First-principles data

Te1 Ti2 [I4/mmm], neutral H in an interstitial position, supercell size: 27 atoms by OFR2 => density of states within about 0.4 eV of the Fermi level 0.850 states/eV per atom
Al4 In1 La2 Zn3 [P-4m2], neutral Al antisite on the La site, supercell size: 30 atoms by HSE06 => density of states within about 0.4 eV of the Fermi level 0.239 states/eV per atom
Au1 C2 Cu1 V4 [P-6m2] by HISS => density of states within about 0.4 eV of the Fermi level 0.487 states/eV per atom
In3S4 [I41/amd], Cr substituting for In (6-fold site), 1 in 12 by N12 => density of states within about 0.4 eV of the Fermi level 0.248 states/eV per atom, spin polarisation near the Fermi level -25.42 %, net spin moment of the cell 2.335 μB, largest spin moment on one atom 2.316 μB